## InSbTe3 (Cc), (010) surface, 16.3 Å film
GGA-PBE results
surface formation energy: 0.1 J/m²